According to DFT-HSE06, Cu8GeS6 (Pmn21) has a calculated band gap of 1.81 eV.
According to DFT-r2SCAN, Na2Ni2TiS4 (C2/m) has a shortest Ni–S distance of 2.22 Å, a shortest Ti–S distance of 2.47 Å and a shortest Na–S distance of 2.88 Å.
At the DFT-r2SCAN level, Ca2Pt2Al (C2/c) shows an average Ca Bader charge of 1.38 e, an average Pt Bader charge of -2.07 e and an average Al Bader charge of 1.38 e.
According to DFT-HSE06, Mn3ClF5 (Cmmm) has a calculated band gap of 4.41 eV.